Calculated properties

At the r2SCAN on HSE06 geometries level, the V(Si)–H(i) center in 4H-silicon carbide (P6_3mc) (4H polytype, charge -1, spin 1, on the hexagonal site of Si, about C3v symmetry, nucleus: C with 1 H at 1.10 Å and 3 Si at 1.86 Å, 3.31 Å from the atom with the most spin) (remark: in a test radical the isotropic part was over 25% off the all-electron value) shows a carbon-13 contact hyperfine coupling of -4.73 MHz and an anisotropic ¹³C HFC A_aniso (A∥ = A_iso + 2A_aniso) of -0.05 MHz.